Simulation summary

Q: What does rVV10 give for an ultrathin sheet of S1 Se5 Sn2 Ta1 [Cm, No. 8] (1 layer)?
A: The ΔE_f is -0.38 eV atom⁻¹.

Task: estimate the HSE06 result for a Cu-on-Ni substitution (site 1 of 4) in In1 Ni2 Sn1 [Pmm2, No. 25] (1 in 12) (remark: doubtful: the average over energy may be far from the value at the Fermi level itself, and can even change the other way).
Answer: density of electronic states g(E) within roughly 0.4 eV on either side of the Fermi level 0.323 states/eV per atom

Q: What does rVV10 give for an ultrathin sheet of Br4 Cr1 Li1 [P2/m, No. 10] (1 layer)?
A: The E_vac − E_CBM is 5.42 eV.

Q: What does HSE06 give for a B-on-S substitution in rocksalt scandium monosulphide (3.7% B)?
A: The density of electronic states g(E) within roughly 0.4 eV on either side of the Fermi level is 0.387 states/eV per atom.

Q: What does r²SCAN give for a (100)-oriented surface of La1 Pd1 Sb2 [P4/nmm, No. 129] (4.5 Å film) (remark: doubtful)?
A: The density of electronic states g(E) within roughly 0.2 eV on either side of the Fermi level is 0.490 states/eV per atom.

Task: estimate the HSE06 result for Fe1 O6 Os1 Sr1 [P312, No. 149] (remark: doubtful).
Answer: maximum local spin moment 2.316 Bohr magnetons

Task: estimate the r²SCAN result for ordered Cd₀.₂₅Hg₀.₂₅Zn₀.₅S [I-4, No. 82].
Answer: bulk modulus 69 GPa

Task: estimate the r²SCAN result for a (001)-oriented surface of Mn1 Pd4 [I4/m, No. 87] (3.9 Å film) (remark: not the ground state).
Answer: γ_surf 1.71 J/m^2

Q: What does r²SCAN give for a neutral missing P atom (site 5 of 7) in ordered Ga₀.₈₇₅Al₀.₁₂₅P₀.₈₇₅As₀.₁₂₅ [Cm, No. 8] (32-atom cell) (remark: doubtful)?
A: The net spin magnetic moment per cell is 0.111 Bohr magnetons and the maximum local spin moment is 0.024 Bohr magnetons.

Task: estimate the r²SCAN result for a neutral Mg-on-Zn antisite (site 1 of 4) in Cd2 Mg1 Te7 Zn4 [R3m, No. 160] (42-atom cell, from the pure elements).
Answer: E_f -0.99 eV

Task: estimate the SG4 result for an ultrathin sheet of Ni1 Se6 V2 [C2/m, No. 12] (2 layers).
Answer: density of electronic states g(E) within roughly 0.2 eV on either side of the Fermi level 0.330 states/eV per atom

Q: What does N12 give for a (110)-oriented surface of ordered SnS₀.₅SeTe₀.₅ [Imm2, No. 44] (5.4 Å film)?
A: The density of electronic states g(E) within roughly 0.2 eV on either side of the Fermi level is 0.195 states/eV per atom.

Task: estimate the HSE06 result for a Sb-on-Ta substitution (next to 6 C) in C1 N1 Nb1 Ta1 [P3m1, No. 156] (1 in 12).
Answer: substitution energy E_sub 7.68 eV

Q: What does BLYP give for a thin (100)-oriented layer of Au2 Zr1 (about 7 Å thick, with Cu for the outermost Au) (remark: doubtful)?
A: The E_vac − E_F is 3.02 eV.

Q: What does AM05 give for a Br-on-Sb substitution in AlSb (aluminium antimonide) [F-43m, No. 216] (1 in 16) (remark: doubtful: it includes the strain energy of another functional's geometry)?
A: The substitution energy E_sub is 1.68 eV.

Task: estimate the GAM result for the (010) surface of HgZnS2 [Cm] (3.9 Å film) (remark: doubtful: it includes the strain energy of another functional's geometry).
Answer: γ_surf 0.19 J/m^2

Task: estimate the r2SCAN+D3(BJ)-ATM result for a La-on-Y substitution (next to 3 Ca, 12 Mg and 1 Y) in Ca1 Mg8 Y3 [P3m1, No. 156] (1 in 9).
Answer: density of electronic states g(E) within roughly 0.4 eV on either side of the Fermi level 0.854 states/eV per atom

Q: What does r²SCAN give for Mg2Cd2S3Se [Cm] (remark: doubtful)?
A: The harmonic mean of the directional hole effective masses is 0.617 mₑ.

Q: What does PBEsol give for ordered Sn₀.₅Ge₀.₂₅Si₀.₂₅ [Pm, No. 6] (remark: without LO-TO splitting)?
A: The maximum zone-center phonon frequency (no LO-TO splitting) is 354 cm-1.

Task: estimate the PBEsol result for a neutral H interstitial in NiAs-type AlP [P63/mmc] (48-atom cell).
Answer: density of electronic states g(E) within roughly 0.4 eV on either side of the Fermi level 0.141 states/eV per atom

Q: What does r2SCAN+rVV10 give for Ca3 Ge1 P6 Sn5 [Cm, No. 8]?
A: The mean atomic volume is 23.7 Å^3/atom.

Task: estimate the PBEsol result for a Mg-on-Si substitution in Fe2 Mn1 Si1 [Fm-3m, No. 225] (1 in 8).
Answer: substitution energy E_sub 2.56 eV

Q: What does HSE06 give for a (001)-oriented surface of Sn1 Y2 Zn1 [P2₁/m, No. 11] (7.9 Å film)?
A: The density of electronic states g(E) within roughly 0.2 eV on either side of the Fermi level is 0.986 states/eV per atom.

Q: What does r2SCAN+SOC give for S1 Sc4 [R-3m, No. 166]?
A: The density of electronic states g(E) within roughly 0.4 eV on either side of the Fermi level is 1.253 states/eV per atom.

Q: What does r²SCAN give for a Na-on-Ca substitution in Ca1 Hf3 N4 [P6₃/mmc, No. 194] (1 in 6)?
A: The length of lattice vector a is 3.226 Å, the c-axis lattice parameter is 21.73 Å, the average distance from the impurity site to the 6 nearest atoms is 2.519 Å and the change in cell volume per atom is -0.019 %.

Task: estimate the AM05 result for a neutral La vacancy in LaFeCoB2 [I-4m2] (25-atom cell).
Answer: density of electronic states g(E) within roughly 0.4 eV on either side of the Fermi level 0.634 states/eV per atom

Task: estimate the r²SCAN result for In1 Np2 Pd2 [P4/mbm, No. 127] (remark: not the ground state).
Answer: ΔE_f -0.62 eV atom⁻¹

Q: What does rVV10 give for ordered Sc₂Se₁.₅S₀.₅Te [Cm, No. 8] (remark: doubtful: the gap is so narrow that the bands may be inverted)?
A: The harmonic mean of the directional hole effective masses is 0.435 mₑ.

Q: What does r²SCAN give for a (101)-oriented surface of Ag2 Au1 S2 [I4/mmm, No. 139] (10.8 Å film)?
A: The E_vac − E_F is 5.60 eV.

Q: What does HSE06 give for a Nb-on-Pt substitution (site 2 of 2) in a sheet of Hf1 Pt3 Se8 (1 in 9)?
A: The E_vac − E_F is 4.81 eV.

Task: estimate the r²SCAN result for a (0001)-oriented surface of Mg3 Zr4 [P6₃/m, No. 176] (7.5 Å film).
Answer: density of electronic states g(E) within roughly 0.2 eV on either side of the Fermi level 0.996 states/eV per atom

Q: What does r²SCAN give for ordered CuFeCoSn₀.₅Ge₁.₅ [Pmm2, No. 25] (remark: doubtful)?
A: The VRH shear modulus G is 69.64 GPa, the E_Hill is 179.7 GPa, the max. Γ phonon freq. (computed cell) is 307.8 cm-1, the ΔH_mix relative to CuFeCoGe₂ (Pmma) and CuFeCoSn₂ (Pmma) is -17.94 meV/atom, the ν_H is 0.290 and the longitudinal acoustic velocity (polycrystalline average) is 5.278 km/s.